Relaxed structures from a DFT study of interstitial O near the interface of HfO2/SiO2 on Si(001)

They can include metastable forms and reference structures, such as a clean host or a free molecule. Learned potentials proposed many of the starting structures, and made any amorphous part.

A periodic cell (H4Hf33O131Si122, charge -2), relaxed in HSE06:
290
Lattice="10.8885 0 0 0 10.8885 0 1.0762 -0.3654 37.9438" pbc="T T T"
O 2.869 2.719 0.212
Si 4.051 3.839 0.284
O 8.326 8.113 0.255
Si 9.481 9.253 0.261
Si 1.611 1.714 0.435
Si 2.026 7.047 0.351
Si 4.124 9.398 0.444
Si 7.208 6.964 0.487
Si 7.52 1.78 0.572
Si 9.187 3.559 0.629
Si 0.257 8.128 1.536
Si 2.841 0.048 1.643
Si 8.499 0.004 1.716
Si 5.686 2.768 1.66
Si 3.038 5.455 1.706
Si 8.309 5.374 1.8
Si 5.646 8.182 1.751
Si 0.11 2.745 1.866
Si 4.284 1.374 2.991
Si 9.792 6.783 2.992
Si 1.533 9.513 3.001
Si 7.046 9.563 3.049
Si 1.571 4.152 3.065
Si 4.345 6.79 3.127
Si 9.788 1.279 3.201
Si 6.931 4.093 3.162
Si 5.637 0.013 4.386
Si 2.931 2.733 4.379
Si 8.351 2.694 4.439
Si 0.217 5.476 4.435
Si 2.915 8.175 4.386
Si 8.411 8.152 4.367
Si 5.644 5.454 4.535
Si 0.259 10.818 4.496
Si 1.607 1.36 5.785
Si 6.982 1.352 5.783
Si 4.25 4.073 5.807
Si 9.735 4.079 5.771
Si 1.567 6.833 5.78
Si 7.059 6.824 5.801
Si 4.286 9.53 5.761
Si 9.735 9.483 5.798
Si 8.36 -0.016 7.112
Si 0.209 2.712 7.128
Si 5.632 2.716 7.138
Si 2.905 5.462 7.136
Si 5.659 8.176 7.134
Si 2.949 0.004 7.156
Si 8.39 5.434 7.159
Si 0.204 8.144 7.163
Si 9.711 1.347 8.476
Si 4.307 1.366 8.522
Si 1.553 4.101 8.486
Si 6.993 4.068 8.495
Si 4.288 6.8 8.492
Si 9.739 6.791 8.533
Si 1.566 9.517 8.497
Si 7.02 9.535 8.499
Si 11.05 -0.035 9.829
Si 2.942 2.769 9.831
Si 5.683 0.009 9.866
Si 8.335 2.689 9.851
Si 5.638 5.43 9.857
Si 11.087 5.423 9.881
Si 2.944 8.171 9.859
Si 8.359 8.163 9.867
Si 1.55 1.369 11.075
Si 9.67 4.065 11.194
Si 1.573 6.805 11.209
Si 6.978 6.806 11.21
Si 4.343 9.529 11.206
Si 7.011 1.341 11.289
Si 4.301 4.089 11.265
Si 9.693 9.521 11.26
Si 2.956 0.084 12.411
Si 11.041 2.635 12.436
Si 8.322 5.449 12.561
Si 2.95 5.499 12.596
Si 5.671 8.164 12.626
Si 11.093 8.153 12.568
Si 8.313 -0.063 12.692
Si 5.652 2.712 12.655
Si 1.509 4.032 13.702
Si 1.652 9.588 13.73
Si 9.761 1.299 13.929
Si 9.714 6.795 13.921
Si 4.256 1.312 13.957
Si 6.984 4.118 14.005
Si 4.243 6.901 14.036
Si 6.99 9.452 14.155
Si 2.58 2.522 15.091
Si 10.911 5.162 15.073
Si 0.536 0.146 15.162
Si 8.681 2.953 15.164
Si 3.263 8.75 15.2
Si 5.079 10.377 15.23
Si 5.817 5.741 15.325
Si 8.23 7.809 15.468
O 1.536 1.364 15.558
O 9.805 4.061 15.613
O 7.032 6.743 15.743
H 0.79 5.767 16.178
O 2.9 3.356 16.433
O 8.082 2.203 16.466
H 5.361 -0.1 16.633
O 2.477 8.606 16.648
O 11.212 10.213 16.555
O 5.059 5.386 16.711
O 8.929 8.037 16.924
Si 1.294 9.323 17.538
O 6.417 3.566 17.881
Si 7.788 2.71 17.989
Si 2.492 3.372 18.013
Si 5.249 4.648 18.145
O 10.022 5.88 18.052
O 0.995 3.98 18.211
Si 9.782 7.47 18.215
O 11.227 8.206 18.191
O 9.158 3.448 18.441
O 2.587 1.866 18.547
O 3.766 4.184 18.626
O 2.024 10.214 18.659
Si 10.404 4.465 18.792
O 7.365 1.447 18.857
O 5.842 5.599 19.295
Si 2.051 0.707 19.536
O 8.98 7.768 19.591
O 11.411 1.088 19.884
O 6.567 10.059 19.903
Si 7.465 0.506 20.164
O 9.057 0.181 20.288
O 10.49 4.64 20.357
Si 6.288 5.232 20.829
O 2.926 0.61 20.865
Si 10.283 0.931 21.01
O 7.693 4.505 21.019
Si 9.183 7.955 21.207
Hf 5.964 8.827 21.314
O 5.19 4.19 21.436
O 7.068 1.237 21.525
O 6.322 6.707 21.503
O 10.399 8.852 21.555
O 3.233 5.819 21.683
O 9.96 2.329 21.773
O 4.105 8.29 21.808
Hf 9.432 4.307 22.013
O 9.199 6.54 22.025
O 7.856 8.593 21.999
O 2.764 3.224 22.183
Si 3.827 4.422 22.237
O 1.532 7.704 22.213
O 10.769 0.189 22.363
Si 3.011 7.252 22.382
O 5.537 10.257 22.628
Hf 3.025 1.105 22.809
Hf 0.677 9.277 23.144
O 11.103 4.802 23.176
O 2.58 10 23.213
Hf 7.559 6.808 23.371
Hf 6.703 0.946 23.461
O 4.804 1.929 23.53
O 1.373 1.84 23.57
O 8.347 2.708 23.609
O 6.373 5.164 23.76
Hf 10.148 1.471 23.947
O 3.772 4.642 23.878
O 8.751 5.15 24.016
O 3.363 7.28 24.047
Hf 1.699 3.82 24.111
O 5.854 7.753 24.074
Hf 4.414 9.315 24.161
O 8.387 0.343 24.474
Hf 10.425 6.141 24.721
O 11.478 7.909 24.703
O 8.753 7.592 24.797
O 10.961 10.648 24.779
Hf 7.417 3.857 24.998
Hf 4.986 6.021 24.972
O 5.96 10.341 25.049
O 3.536 0.418 25.06
O 10.916 3.018 25.241
O 6.591 1.922 25.384
O 1.357 5.527 25.414
Hf 4.507 2.295 25.589
O 2.632 3.044 25.804
O 5.489 4.133 25.949
Hf 2.154 7.364 26.036
O 3.704 8.837 26.048
Hf 7.332 -0.052 26.33
O 6.742 6.298 26.283
O 3.737 6.101 26.521
O 8.913 9.628 26.543
O 9.813 6.037 26.607
Hf 8.364 7.634 26.811
Hf 10.702 10.473 26.751
O 7.946 3.818 26.931
O 1.35 9.138 26.948
Hf 3.112 10.585 26.933
O 1.521 0.855 27.019
O 9.879 1.437 27.001
Hf 0.928 2.772 27.096
O 4.535 1.201 27.334
O 6.726 8.981 27.479
Hf 6.514 5.003 27.897
O 7.225 1.173 27.994
O 1.922 6.898 28.083
O 10.02 7.871 28.136
O 10.372 3.912 28.183
Hf 8.836 2.516 28.313
O 2.238 3.833 28.296
O 4.9 3.837 28.546
Hf 3.422 5.515 28.495
O 8.049 6.17 28.59
Hf 9.988 5.864 28.759
O 5.228 6.566 28.787
O 2.823 9.736 28.91
O 10.675 10.331 28.882
Hf 0.862 8.512 29.004
Hf 5.576 1.899 29.075
Hf 5.857 8.516 29.228
O 0.898 1.928 29.436
O 7.268 3.435 29.387
O 5.412 10.595 29.571
O 3.739 1.558 29.92
O 9.209 1.84 30.226
Hf 2.372 3.015 30.168
O 11.117 6.906 30.177
O 7.407 8.326 30.321
O 2.906 5.152 30.381
Hf 3.644 10.418 30.526
Hf 10.89 0.501 30.559
O 9.559 4.607 30.807
O 4.54 8.588 30.899
O 0.912 9.36 30.913
O 5.872 2.469 31.238
Hf 7.917 3.203 31.341
O 1.96 0.83 31.625
O 1.108 3.715 31.684
Si 7.73 8.449 31.887
Si 10.613 4.489 32.009
O 3.542 3.415 32.057
O 7.114 4.901 32.092
Hf 11.174 7.854 32.114
O 2.442 7.227 32.236
O 9.184 7.883 32.172
O 9.9 0.123 32.291
O 7.475 9.976 32.343
Hf 2.543 5.202 32.436
Si 4.847 2.598 32.488
O 7.845 1.736 32.681
O 11.256 5.813 32.666
O 6.557 7.59 32.711
O 3.244 9.841 32.734
Si 8.436 0.267 32.928
O 4.252 1.139 32.913
O 4.783 5.961 32.938
Hf 4.12 7.971 32.874
Si 2.753 0.466 33.001
Si 6.428 5.95 33.062
O 9.864 3.57 33.151
O 5.44 3.297 33.854
O 11.211 8.711 33.939
O 1.942 0.778 34.337
O 2.489 5.226 34.419
O 7.235 5.862 34.495
O 8.3 0.07 34.564
Si 10.036 3.431 34.781
O 3.498 7.647 34.796
O 11.553 2.881 35.177
O 8.854 2.495 35.336
O 9.317 7.443 35.291
O 3.519 2.506 35.396
Si 5.138 2.778 35.367
O 9.655 4.892 35.359
Si 2.525 6.495 35.403
Si 10.809 8.13 35.36
O 6.241 1.575 35.543
Si 1.989 1.931 35.47
Si 8.514 6.054 35.474
Si 7.85 1.24 35.565
O 1.024 7.021 35.764
O 5.452 3.772 36.639
O 10.82 9.207 36.627
O 1.9 1.222 36.938
O 2.943 5.914 36.885
O 7.864 6.011 36.976
O 8.157 0.767 37.083
H 5.851 9.611 37.185
H 10.766 3.629 37.259
O 4.104 7.914 37.934

A periodic cell (H4Hf33O131Si122, charge -1, net moment 1 μB), relaxed in HSE06:
290
Lattice="10.8885 0 0 0 10.8885 0 1.0762 -0.3654 37.9438" pbc="T T T"
O 3.029 8.281 0.002
O 2.867 2.726 0.238
Si 9.482 9.255 0.248
Si 4.05 3.843 0.272
Si 2.029 7.045 0.334
O 8.329 8.116 0.281
Si 1.609 1.716 0.426
Si 4.128 9.401 0.432
Si 7.21 6.963 0.477
Si 7.524 1.783 0.555
Si 9.193 3.563 0.616
Si 0.261 8.128 1.542
Si 2.845 0.05 1.643
Si 8.499 0.008 1.718
Si 5.69 2.77 1.663
Si 3.037 5.457 1.713
Si 8.313 5.372 1.801
Si 5.647 8.184 1.75
Si 0.107 2.747 1.869
Si 4.286 1.376 2.986
Si 9.794 6.783 2.987
Si 1.536 9.516 2.997
Si 7.048 9.563 3.043
Si 1.571 4.151 3.06
Si 4.345 6.795 3.122
Si 9.786 1.282 3.2
Si 6.933 4.095 3.16
Si 5.64 0.015 4.39
Si 2.933 2.733 4.385
Si 8.352 2.696 4.447
Si 0.217 5.475 4.44
Si 2.916 8.178 4.392
Si 8.412 8.152 4.372
Si 5.643 5.455 4.537
Si 0.26 10.818 4.498
Si 1.605 1.36 5.785
Si 6.984 1.352 5.785
Si 4.251 4.074 5.806
Si 9.735 4.08 5.773
Si 1.568 6.832 5.779
Si 7.058 6.824 5.8
Si 4.288 9.533 5.761
Si 9.737 9.483 5.798
Si 8.361 -0.017 7.12
Si 0.21 2.712 7.136
Si 5.633 2.716 7.145
Si 2.906 5.461 7.143
Si 5.66 8.177 7.14
Si 2.949 0.005 7.162
Si 8.389 5.434 7.165
Si 0.205 8.143 7.169
Si 9.711 1.347 8.479
Si 4.307 1.366 8.524
Si 1.554 4.1 8.49
Si 6.994 4.069 8.498
Si 4.29 6.8 8.495
Si 9.738 6.792 8.535
Si 1.567 9.517 8.499
Si 7.021 9.534 8.502
Si 11.05 -0.036 9.838
Si 2.942 2.769 9.841
Si 5.683 0.009 9.874
Si 8.336 2.688 9.861
Si 5.639 5.43 9.867
Si 11.087 5.423 9.888
Si 2.944 8.172 9.866
Si 8.359 8.162 9.877
Si 1.552 1.367 11.08
Si 9.671 4.066 11.198
Si 1.573 6.805 11.211
Si 6.979 6.805 11.217
Si 4.345 9.527 11.209
Si 7.01 1.34 11.294
Si 4.302 4.088 11.271
Si 9.692 9.52 11.264
Si 2.957 0.083 12.425
Si 11.043 2.635 12.449
Si 8.323 5.446 12.577
Si 2.949 5.5 12.604
Si 5.673 8.165 12.638
Si 11.092 8.15 12.577
Si 8.311 -0.065 12.702
Si 5.652 2.711 12.666
Si 1.508 4.037 13.707
Si 1.653 9.582 13.733
Si 9.762 1.294 13.931
Si 9.717 6.793 13.929
Si 4.257 1.311 13.966
Si 6.983 4.115 14.015
Si 4.24 6.902 14.037
Si 6.99 9.453 14.164
Si 2.578 2.526 15.103
Si 10.915 5.162 15.093
Si 0.536 0.141 15.176
Si 8.682 2.946 15.181
Si 3.263 8.75 15.217
Si 5.082 10.381 15.247
Si 5.811 5.741 15.341
O 1.533 1.364 15.548
Si 8.232 7.807 15.483
O 9.808 4.056 15.609
O 7.031 6.742 15.734
H 0.797 5.766 16.196
O 2.892 3.362 16.436
O 8.084 2.189 16.471
H 5.37 -0.096 16.647
O 11.215 10.204 16.559
O 5.044 5.397 16.716
O 2.473 8.598 16.652
O 8.932 8.035 16.929
Si 1.294 9.316 17.555
O 6.423 3.581 17.846
Si 7.783 2.711 17.997
Si 2.489 3.369 18.025
O 10.019 5.873 18.044
O 0.992 3.98 18.212
Si 5.248 4.649 18.151
Si 9.78 7.46 18.228
O 11.226 8.196 18.193
O 9.158 3.443 18.433
O 2.583 1.857 18.535
O 3.768 4.175 18.628
O 2.03 10.21 18.661
Si 10.401 4.462 18.802
O 7.336 1.459 18.862
O 5.846 5.597 19.293
Si 2.054 0.705 19.542
O 8.972 7.76 19.593
O 11.412 1.083 19.88
O 6.565 10.057 19.896
Si 7.46 0.504 20.163
O 9.055 0.19 20.261
O 10.484 4.643 20.361
Si 6.289 5.234 20.833
O 2.935 0.611 20.862
Si 10.278 0.931 21.003
O 7.693 4.503 21.009
Si 9.18 7.954 21.211
Hf 5.96 8.829 21.316
O 5.188 4.19 21.431
O 7.073 1.231 21.527
O 6.324 6.709 21.5
O 10.401 8.853 21.539
O 3.23 5.817 21.678
O 9.958 2.331 21.761
O 4.1 8.287 21.791
Hf 9.421 4.301 22.024
O 9.196 6.54 22.027
O 7.855 8.598 21.999
O 2.764 3.222 22.178
Si 3.825 4.422 22.234
O 1.527 7.702 22.208
O 10.756 0.187 22.356
Si 3.008 7.251 22.374
O 5.527 10.261 22.624
Hf 3.026 1.105 22.811
Hf 0.675 9.277 23.137
O 11.098 4.8 23.172
O 2.576 9.999 23.206
Hf 7.557 6.813 23.373
Hf 6.698 0.944 23.461
O 4.804 1.934 23.528
O 1.37 1.839 23.562
O 8.351 2.717 23.601
O 6.371 5.167 23.755
Hf 10.146 1.471 23.942
O 3.771 4.642 23.874
O 8.748 5.154 24.016
O 3.361 7.283 24.039
Hf 1.696 3.82 24.105
O 5.85 7.757 24.067
Hf 4.409 9.317 24.16
O 8.386 0.349 24.472
Hf 10.425 6.144 24.715
O 11.477 7.911 24.697
O 10.96 -0.239 24.773
O 8.754 7.596 24.794
Hf 7.415 3.86 24.995
Hf 4.983 6.023 24.966
O 5.959 10.344 25.044
O 3.533 0.42 25.053
O 10.915 3.018 25.235
O 6.591 1.926 25.379
O 1.356 5.528 25.407
Hf 4.506 2.301 25.585
O 2.629 3.045 25.798
O 5.487 4.136 25.946
Hf 2.151 7.366 26.03
O 3.702 8.838 26.045
Hf 7.33 -0.05 26.327
O 6.742 6.299 26.276
O 3.735 6.103 26.517
O 8.911 9.63 26.54
O 9.813 6.038 26.602
Hf 10.701 10.474 26.744
Hf 8.363 7.637 26.807
O 7.944 3.819 26.929
O 1.347 9.139 26.942
Hf 3.109 10.588 26.926
O 1.519 0.857 27.016
O 9.879 1.439 26.998
Hf 0.925 2.774 27.087
O 4.533 1.203 27.329
O 6.725 8.98 27.475
Hf 6.511 5.005 27.892
O 7.223 1.173 27.991
O 1.915 6.896 28.077
O 10.019 7.872 28.131
O 10.371 3.912 28.181
Hf 8.833 2.516 28.308
O 2.236 3.833 28.293
O 4.897 3.837 28.543
Hf 3.419 5.517 28.487
O 8.048 6.17 28.586
Hf 9.987 5.865 28.748
O 5.225 6.566 28.782
O 2.82 9.734 28.903
O 10.674 10.332 28.878
Hf 0.861 8.514 28.995
Hf 5.573 1.899 29.067
Hf 5.857 8.516 29.221
O 0.897 1.928 29.439
O 7.264 3.434 29.385
O 5.406 10.591 29.565
O 3.739 1.556 29.921
O 9.205 1.838 30.225
Hf 2.372 3.015 30.161
O 11.112 6.908 30.175
O 7.406 8.327 30.319
O 2.903 5.156 30.378
Hf 3.639 10.415 30.517
Hf 10.888 0.501 30.553
O 9.556 4.602 30.811
O 4.537 8.586 30.898
O 0.917 9.36 30.908
O 5.874 2.462 31.238
Hf 7.915 3.2 31.334
O 1.963 0.829 31.627
O 1.111 3.716 31.683
Si 7.73 8.452 31.884
Si 10.614 4.487 32.007
O 3.545 3.418 32.054
O 7.115 4.898 32.094
Hf 11.172 7.852 32.099
O 2.441 7.23 32.239
O 9.183 7.889 32.178
O 9.901 0.122 32.291
O 7.472 9.98 32.342
Hf 2.543 5.204 32.424
Si 4.847 2.599 32.483
O 7.849 1.742 32.692
O 11.255 5.813 32.665
O 6.557 7.591 32.709
O 3.251 9.843 32.739
Si 8.437 0.268 32.923
O 4.25 1.149 32.931
O 4.783 5.962 32.94
Hf 4.124 7.974 32.863
Si 2.756 0.466 33
Si 6.427 5.951 33.056
O 9.873 3.569 33.156
O 5.439 3.302 33.852
O 11.22 8.706 33.937
O 1.944 0.778 34.339
O 2.485 5.222 34.418
O 7.236 5.865 34.495
O 8.303 0.067 34.563
Si 10.04 3.431 34.78
O 3.504 7.648 34.801
O 11.555 2.883 35.192
O 9.323 7.442 35.304
O 3.521 2.506 35.415
O 8.863 2.495 35.351
Si 5.138 2.778 35.356
O 9.657 4.89 35.368
Si 2.529 6.494 35.389
Si 10.817 8.124 35.351
Si 1.99 1.933 35.464
Si 8.517 6.053 35.464
Si 7.853 1.242 35.553
O 6.244 1.581 35.55
O 1.032 7.026 35.782
O 5.452 3.773 36.638
O 10.82 9.208 36.625
O 1.9 1.223 36.94
O 2.95 5.908 36.881
O 7.867 6.012 36.975
O 8.152 0.763 37.08
H 5.852 9.613 37.173
H 10.788 3.647 37.259
